HSE06@PBE run on defect chalcopyrite Al₂CdTe₄ [I-4], neutral Te-on-Al antisite (TeAl) (site 1 of 2), supercell of 35 atoms finished: computed gap between filled and empty levels = 0.617 eV, largest spin moment on one atom = 0.159 μB